CdI2-type ferrous iodide by rev-vdW-DF2 => D(E) averaged from about 0.4 eV below to about 0.4 eV above EF 1.057 states/eV per atom, maximum site-projected spin moment 3.339 Bohr magnetons; vs lab value: ordered moment = 3.7 μB (CdI2 type, for Fe)
ordered NiGe0.25Si0.75 (Pmm2) by rSCAN => D(E) averaged from about 0.4 eV below to about 0.4 eV above EF 0.280 states/eV per atom
Hf2Ta3C5 (Immm), neutral Ta antisite on the Hf site, supercell of 30 atoms by GGA-PBE => D(E) averaged from about 0.4 eV below to about 0.4 eV above EF 0.273 states/eV per atom
MnNiP (P-62m), Se substituting for P (next to 3 Mn and 6 Ni), doped with 11.1% selenium by AM05 => D(E) averaged from about 0.4 eV below to about 0.4 eV above EF 0.684 states/eV per atom, electron spin polarization in an energy window around EF -43.36 %, cell spin magnetic moment 19.81 Bohr magnetons, maximum site-projected spin moment 2.268 Bohr magnetons
ordered Ta0.2Nb0.8N (P-6m2), Mo substituting for Ta, 1 out of 4 by r²SCAN => D(E) averaged from about 0.4 eV below to about 0.4 eV above EF 0.080 states/eV per atom
BiRuO3 (R3c) by GGA-PBE (remark: doubtful) => D(E) averaged from about 0.4 eV below to about 0.4 eV above EF 0.630 states/eV per atom
Zr2S3Te (P3m1), neutral Zr vacancy (3-fold site), 24-atom cell by PBE+D3(BJ) (remark: doubtful) => D(E) averaged from about 0.4 eV below to about 0.4 eV above EF 0.240 states/eV per atom
WMo2ReS8 (Pmm2), neutral W antisite on the Mo site (site 2 of 2), supercell of 24 atoms by LDA (remark: doubtful: the cells may differ in a second way, such as a distortion that only some of them made, so their differences needn't come from the stated change) => D(E) averaged from about 0.4 eV below to about 0.4 eV above EF 0.160 states/eV per atom
Sr2HfRuO6 (I4/m), Cl substituting for O (6-fold site), doped with 16.7% chlorine by GGA-PBEsol (remark: doubtful: the average over energy may be far from the value at the Fermi level itself, and can even change the other way) => D(E) averaged from about 0.4 eV below to about 0.4 eV above EF 0.294 states/eV per atom, electron spin polarization in an energy window around EF -43.08 %
ZrHfN2 (P4/mmm), neutral Hf vacancy, 32-atom cell by GGA-PBE => D(E) averaged from about 0.4 eV below to about 0.4 eV above EF 0.295 states/eV per atom
rutile-type chromium(IV) oxide, Fe substituting for Cr, doped with 25% iron by r²SCAN => D(E) averaged from about 0.4 eV below to about 0.4 eV above EF 0.304 states/eV per atom, electron spin polarization in an energy window around EF 54.75 %, cell spin magnetic moment 7.993 Bohr magnetons, maximum site-projected spin moment 2.168 Bohr magnetons
Sn2GeC (P-4m2) by r²SCAN => D(E) averaged from about 0.4 eV below to about 0.4 eV above EF 0.132 states/eV per atom, energy of mixing ΔE_mix (reference states: SnGe and SnC, both in space group F-43m) 257.0 meV per atom
TaWMo2S8 (P3m1) by LAK => D(E) averaged from about 0.4 eV below to about 0.4 eV above EF 0.173 states/eV per atom
Al2NP (R-3m) by revPBE => D(E) averaged from about 0.4 eV below to about 0.4 eV above EF 0.195 states/eV per atom
diamond-cubic germanium, substitutional P impurity, 1 out of 32 by GFN1-xTB (tight binding) => D(E) averaged from about 0.4 eV below to about 0.4 eV above EF 0.140 states/eV per atom
ordered Mo0.875W0.125 (Im-3m), neutral Mo vacancy (next to 8 Mo), supercell of 32 atoms by rSCAN => D(E) averaged from about 0.4 eV below to about 0.4 eV above EF 0.600 states/eV per atom